r²SCAN+rVV10 run on bare CoSi2(111), ending in a Si-Co-Si trilayer, surface Co atom (bonded to 7 Si, and to Si of the adsorbate; 0.5 Å below the adsorbate-free surface's top heavy atom) beside intact adsorbed SiF2, coverage 0.91 per nm² finished: distance from Co to its nearest bonded Si neighbour = 2.26 Å, max. Co-Si bond distance = 2.45 Å, surface–adsorbate Co–Si bond length = 2.16 Å